We ran r2SCAN+rVV10 on a film of cubic LaZn(110) on orthorhombic AlInN₂(100) [wurtzite (11-20)] and found that its shortest interatomic distance across the interface is 1.99 Å and its interface dipole barrier is -0.90 eV.
When a film of hexagonal Tb(10-10) on monoclinic TiS₃(001) is calculated with r2SCAN+rVV10, the shortest interatomic distance across the interface is 2.59 Å and the interface dipole barrier is -1.38 eV.